{"formula": "4H-SiC", "sg": "P63mc", "case": "Mg on Si's site next to a vacancy of Si, on the quasi-cubic site of Si and the quasi-cubic site of Si, net spin 0 μB at charge 0 and 1 μB at charge -1, in a metastable form at charge -1", "xc": "DD-r2SCAN", "remark": "the same atoms are lower as another defect; the spin is unsure; may be a broken-symmetry spin state; such values missed their lab check", "E_rel (q = 0, from the q = -1 geometry) [eV]": 0.44, "Huang–Rhys factor S for relaxation in charge state 0 from the geometry of charge state -1": 6.5, "effective phonon energy at charge 0, 0/-1 configuration coordinate [meV]": 60, "E_rel (q = -1, from the q = 0 geometry) [eV]": 0.39, "Huang–Rhys factor S for relaxation in charge state -1 from the geometry of charge state 0": 5.9, "effective phonon energy at charge -1, 0/-1 configuration coordinate [meV]": 59}
{"formula": "diamond cubic Si", "sg": "Fd-3m", "case": "S on Si's site next to Te on Si's site, net spin 1 μB at charge +1 and 0 μB at charge 0", "xc": "HISS", "remark": "depends on the cell's size; such values missed their lab check", "E_rel (q = +1, from the q = 0 geometry) [eV]": 0.01, "Huang–Rhys factor S for relaxation in charge state +1 from the geometry of charge state 0": 0.45, "effective phonon energy at charge +1, +1/0 configuration coordinate [meV]": 21, "E_rel (q = 0, from the q = +1 geometry) [eV]": 0.01, "Huang–Rhys factor S for relaxation in charge state 0 from the geometry of charge state +1": 0.44, "effective phonon energy at charge 0, +1/0 configuration coordinate [meV]": 20}
{"formula": "hafnium(IV) oxide", "sg": "Pca2₁", "case": "Zr on the Hf site, spin state with total moment 0 μB for defect charge 0 and 1 μB for defect charge -1", "xc": "DD-r2SCAN", "remark": "from an extrapolated curve; such values missed their lab check", "E_rel (q = -1, from the q = 0 geometry) [eV]": 0.82, "Huang–Rhys factor S for relaxation in charge state -1 from the geometry of charge state 0": 18}
{"formula": "alpha-aluminum(III) oxide", "sg": "R3̄c", "case": "W at an interstitial site, N↑ − N↓ equivalent to 1 μB at q = +3 and 2 μB at q = +2, higher-lying local minimum at q = +3", "xc": "DD-r2SCAN", "remark": "one charge is never the lowest (negative U); the same atoms are lower as another defect; such values missed their lab check", "E_rel (q = +3, from the q = +2 geometry) [eV]": 1.18, "Huang–Rhys factor S for relaxation in charge state +3 from the geometry of charge state +2": 13, "effective phonon energy at charge +3, +3/+2 configuration coordinate [meV]": 82, "E_rel (q = +2, from the q = +3 geometry) [eV]": 1.20, "Huang–Rhys factor S for relaxation in charge state +2 from the geometry of charge state +3": 13, "effective phonon energy at charge +2, +3/+2 configuration coordinate [meV]": 83}
{"formula": "w-aluminium nitride", "case": "Ca on the Al site paired with a vacant Al site, spin state with total moment 1 μB for defect charge +1 and 0 μB for defect charge 0", "xc": "r²SCAN", "remark": "the same atoms are lower as another defect; such values missed their lab check", "E_rel (q = +1, from the q = 0 geometry) [eV]": 0.53, "Huang–Rhys factor S for relaxation in charge state +1 from the geometry of charge state 0": 9.0, "effective phonon energy at charge +1, +1/0 configuration coordinate [meV]": 45, "E_rel (q = 0, from the q = +1 geometry) [eV]": 0.59, "Huang–Rhys factor S for relaxation in charge state 0 from the geometry of charge state +1": 9.6, "effective phonon energy at charge 0, +1/0 configuration coordinate [meV]": 49}
{"formula": "α-quartz silicon(IV) oxide", "case": "B at an interstitial site, N↑ − N↓ equivalent to 0 μB at q = +1 and 1 μB at q = 0, higher-lying local minimum at q = +1", "xc": "HISS", "remark": "one charge is never the lowest (negative U); such values missed their lab check", "E_rel (q = +1, from the q = 0 geometry) [eV]": 1.59, "Huang–Rhys factor S for relaxation in charge state +1 from the geometry of charge state 0": 50, "effective phonon energy at charge +1, +1/0 configuration coordinate [meV]": 26, "E_rel (q = 0, from the q = +1 geometry) [eV]": 1.75, "Huang–Rhys factor S for relaxation in charge state 0 from the geometry of charge state +1": 50, "effective phonon energy at charge 0, +1/0 configuration coordinate [meV]": 30}